DFT results

With r2SCAN meta-GGA, we obtain for Y2PdPt5 [Pbam] a states at the Fermi level of 0.61 per eV per atom.
With r2SCAN meta-GGA, we obtain for Ca6IrAu2 [P21/c] a states at the Fermi level of 0.47 per eV per atom.
Calculations on La2AuSn [Amm2] with r2SCAN meta-GGA yield a states at the Fermi level of 0.80 per eV per atom.
Calculations on Sc6Zr2N [C2/c] with r2SCAN meta-GGA yield a states at the Fermi level of 0.73 per eV per atom.
Calculations on MgPd2Al2 [P4/mbm] with r2SCAN meta-GGA yield a states at the Fermi level of 0.23 per eV per atom.
Calculations on SrNiSn3 [Cmmm] with r2SCAN meta-GGA yield a states at the Fermi level of 0.37 per eV per atom.
Calculations on Ca2Cu5Ga4 [Fmmm] with r2SCAN meta-GGA yield a states at the Fermi level of 0.37 per eV per atom.
With r2SCAN+rVV10, we obtain for Bi3S4 [C2/m] a states at the Fermi level of 0.29 per eV per atom.
Calculations on Rh4Ga21 [Cmce] with r2SCAN meta-GGA yield a states at the Fermi level of 0.23 per eV per atom.
With r2SCAN meta-GGA, we obtain for GdCo3Ga2 [P6/mmm] a states at the Fermi level of 0.66 per eV per atom.
With r2SCAN meta-GGA, we obtain for BaZnP2 [I4/mmm] a states at the Fermi level of 0.15 per eV per atom.
Calculations on CaAl3 [Pmmn] with r2SCAN meta-GGA yield a states at the Fermi level of 0.36 per eV per atom.